Computed values

When S solute at an asymmetric Σ75 (3 -4 0)/(2 -11 10) boundary (θ = 52.2°) in BCC W (lowest-energy configuration from the search, coverage 2.66 nm⁻²) is calculated with DFT (r2SCAN), the shortest sulfur-tungsten distance is 2.33 Å, the mean Bader charge Q$_B$ per S impurity atom is -1.26 e and the average Voronoi volume per S solute atom is 14.2 Å^3.